Calculated properties

crystal  case  functional  remark  result
the sublimation 1/3 Ru3(CO)12(s) → RuC4O4(g)  molecular crystal, space group P21/c, 4 formula units per primitive cell  r²SCAN-D4//rev-vdW-DF2  the same calculation in rev-vdW-DF2 missed its lab check on differences between like compounds  static sublimation energy (no vibrations) 167.2 kJ/mol; sublimation enthalpy at 298 K 160.9 kJ/mol
atomic O on the Cu(100) surface  1.7 O atoms/nm², most stable site  r²SCAN+rVV10 on rescaled rev-vdW-DF2 geometries  the same calculation in rev-vdW-DF2 missed its lab check on pure metals  adsorption energy (O taken from gaseous H2O minus H2, negative if exothermic) 0.08 eV
the gas-phase reaction Fe(hfac)3 + H2O → Fe(OH)(hfac)2 + Hhfac  hfac: hexafluoroacetylacetonato  ωB97M-V//PBE0-D3(BJ)  not checked against measurements; a ground state's spin is unsure  reaction enthalpy at 298 K 76.1 kJ/mol; Gibbs energy of reaction at 298 K and 1 bar 56 kJ/mol; Gibbs energy of reaction at 500 K and 1 bar 39 kJ/mol; Gibbs energy of reaction at 700 K and 1 bar 23 kJ/mol
two-atom system of uncharged C and Ta in free space  lowest electronic state found, classical scattering by the repulsive part of the potential, by centre-of-mass energy  scalar-relativistic r²SCAN  not checked against measurements  momentum-transfer cross section (at 100 eV) 2.56 Å²; momentum-transfer cross section (at 300 eV) 1.56 Å²; momentum-transfer cross section (at 1000 eV) 0.780 Å²; momentum-transfer cross section (at 3000 eV) 0.365 Å²
non-crystalline In–Ga–Zn oxide with [In]:[Ga]:[Zn] = 1:1:2  O atom (neighbours Zn at 1.99 Å (which has 4 O), Zn at 2.06 Å (4 O), In at 2.10 Å (5 O), In at 2.12 Å (4 O); 2.98 Å from the defect) at an O vacancy holding one H (charge 0; as H on metal; the missing O was bonded to 1 In and 3 Zn; nearest metals Zn at 1.7 Å, In at 1.9 Å, Zn at 2.1 Å, Zn at 2.6 Å and Zn at 3.5 Å)  r2SCAN  a learned potential made the glass; it may ionize in a larger cell; this form is never the stable one in HSE06  net s spin on the atom (in its PAW sphere) 0.006 electrons; net p spin on the atom (in its PAW sphere) 0.040 electrons
added Zn atom in a-Al2SiO5  Fermi level at mid-gap  r²SCAN+rVV10 on r²SCAN geometries  not checked against measurements; a learned potential made the glass  most stable charge state 2 e
first-order saddle point on the gas-phase protolysis pathway from TiBr4 + HI to TiBr3I + HBr  singlet path  ωB97X-D3(BJ)  -  Ti-Br distance (breaking bond) 2.57 Å; Ti-Br Mayer bond order (breaking bond) 0.73; H-I distance (breaking bond) 1.82 Å; H-I Mayer bond order (breaking bond) 0.54; Ti-I distance (forming bond) 2.81 Å; Ti-I Mayer bond order (forming bond) 0.71
non-crystalline In–Ga–Zn oxide with [In]:[Ga]:[Zn] = 4:1:1  Zn atom (bonded to 4 O; 3.62 Å from the defect) at an O vacancy (charge 0; the missing O was bonded to 2 In and 2 Ga; nearest metals Ga at 1.5 Å, Ga at 1.7 Å, In at 2.3 Å, In at 2.4 Å and Ga at 3.4 Å)  LAK on r²SCAN geometries  such values missed their lab check; a learned potential made the glass; the structure isn't a minimum in HSE06; the sign means little, as η is near 1  quadrupole coupling C_Q of ⁶⁷Zn -24.8 MHz
gaseous GeMe(OMe)  name: methoxo(methyl)germanium  ωB97M-V without VV10//ωB97X-D3(BJ)  not checked against measurements  mean static electronic polarizability 9.81 Å³
amorphous Ga2O3  O atom (neighbours Ga at 1.77 Å (which has 4 O), Ga at 1.94 Å (3 O), Ga at 1.95 Å (6 O); 3.23 Å from the defect) at an O vacancy (charge 0; the missing O was bonded to 3 Ga; nearest metals Ga at 1.7 Å, Ga at 1.9 Å, Ga at 3.1 Å, Ga at 3.2 Å and Ga at 3.7 Å), 1 eV broadening, energy scale calibrated to ZnO's measured peak  LAK with a full core hole on r²SCAN geometries  such values missed their lab check; a learned potential made the glass; includes a lasting rearrangement of the glass  onset of the O K-edge absorption (where the cross-section reaches 0.25 Mb) 532.54 eV; centroid of the O K-edge absorption (over 528 to 548 eV) 539.15 eV; peak energy of the O K-edge absorption (1st of 3 peaks) 535.3 eV; peak energy of the O K-edge absorption (2nd of 3 peaks) 537.8 eV; peak energy of the O K-edge absorption (3rd of 3 peaks) 545.9 eV
gaseous AlMe3(NMe3)  -  PBE0-D3(BJ)  -  dipole moment 4.72 D; HOMO energy -6.75 eV; calculated HOMO-LUMO gap 6.33 eV; zero-point energy 604.8 kJ/mol; standard entropy at 298 K 464 J/(mol K); harmonic wavenumber of the strongest infrared band 728 cm-1
HF-assisted hydrolysis of the Si–Cl bond in SiCl2(OH)-Cl in aqueous solution  3 further explicit waters, etchant at 1 mol/L, associative path  r²SCAN-D4/SMD//B3LYP-D4  this method missed its lab check  Gibbs energy barrier at 25 °C (largest rise from the reactants or any minimum reached first, even off the path) 55.1 kJ/mol; log10 of the Eyring rate per bond in s⁻¹ (25 °C, 1 mol/L of etchant) 3.1